Computed values

Zn2CuMgSe4 (space group No. 121), under uniaxial strain of +2% in the [100] direction by GGA-PBEsol → volume per atom 23 A^3/atom
Cu5Zn4In (space group P4/mmm), +0.8% uniaxial strain along [110] by r²SCAN → average strain perpendicular to the loading direction -0.271 %
GaPtV (space group No. 63), under uniaxial strain of -1.5% in the [010] direction by MACE-MPA-0 (machine-learned potential) → volume per atom 15 A^3/atom
Ni2UB2C (space group No. 139), under uniaxial strain of +2.25% in the [110] direction by BEEF-vdW → net magnetic moment μ 0.0 μ_B/atom